We ran PBEsol on GdPdSn (P6̄2m) (remark: without LO-TO splitting) and found that its highest-frequency Γ mode without LO–TO splitting is 186 cm^-1.
We ran PET-OMat-S (machine-learned potential) on Ga₂AlP₃ (C222) and found that its K0 is 77 GPa.
We ran PET-OMAD-S (machine-learned potential) on Sn₄Zn₂S₃Se₃ (C2/m) (at 6 GPa) and found that its volume per atom is 20.3 A^3/atom.
When CsVCl₆ (C2/m) is calculated with SevenNet-0 (machine-learned potential), the lowest Γ-point phonon frequency excluding acoustic modes (imaginary reported as negative) is 32.65 cm^-1.
We ran r2SCAN on BaAl₄S₇ (C2/c) and found that its volumetric mass density is 2.575 g/cm3, its average nearest-neighbour interatomic distance is 2.301 Å, its lattice parameter a is 16.61 Å, its lattice parameter b is 11.02 Å, its c-axis lattice parameter is 6.878 Å and its β angle of the conventional unit cell is 105.8 deg.
When Hf₄MoN₃ (P6₃/mmc) is calculated with r2SCAN, the electronic density of states near the Fermi level (within about 0.4 eV) is 0.522 states/eV per atom.
We ran SOGGA on Mg₂Zn₅O₇ (Imm2) (29% unlike-species pairs, Imm2 ordering) and found that its orientationally averaged effective hole mass (harmonic average) is 0.626 m₀.
When Sc₆ZnSe₂ (P6̄2m) is calculated with r2SCAN, the enthalpy of formation is -0.83 eV per atom.
We ran PBEsol on CdMg₂Zn₂SeTe₄ (Cm) and found that its effective mass of electrons is 0.12 m₀.
When Ag7Cu3 (C2/m) is calculated with HSE06, the electronic density of states near the Fermi level (within about 0.2 eV) is 0.233 states/eV per atom.
When ordered Ta₀.₅Nb₀.₅As (Imm2) (ε_biax = -2.4% in the (001) plane) is calculated with r2SCAN, the lowest Γ-point phonon frequency excluding acoustic modes (imaginary reported as negative) is 135.1 cm^-1.
We ran r2SCAN on pyrite-type iridium dioxide ((001)-plane biaxial strain: +3%, cell clamped out of plane) and found that its electronic density of states near the Fermi level (within about 0.4 eV) is 0.653 states/eV per atom, its E(ε) − E(0) is 37.06 meV/atom and its mean biaxial stress (tension positive) is 19.19 GPa.